Q: What does r2SCAN give for Co5N (I4/m)?
A: The density is 8.46 g/cm3, the energy above the convex hull of competing phases is 117 meV atom⁻¹, the E_coh is 4.62 eV atom⁻¹ and the N(EF) is 0.42 per eV per atom.